Computed values

Calculations on COTe [No. 160] with HSE06+D3 yield an average electron effective mass of 1.14 m0.